compound  space group  theory  remark  energy relative to the composition-weighted average of Fe4Co and Al4Co in their I4/m forms [meV per atom]
AlFe3Co  Cm  DFT-PBE  doubtful: the cell and its end members may not have kept one structure  -107.2